{"compound": "hexagonal HfWN2", "space_group": "P-6", "system": "(10-10)-plane biaxial strain: -1.6%", "method": "MACE-MPA-0 (machine-learned potential)", "E(ε) − E(0) [meV atom⁻¹]": -0.972, "mean in-plane stress (negative in compression) [GPa]": -1.371}